CuO₆V₂ in P1̄, under uniaxial strain of -0.5% in the [001] direction by DFT (r2SCAN) => volume 12.3 Å3/atom
Mg₂Ni₂Y in I4/mmm by AM05 => volume 17.9 Å3/atom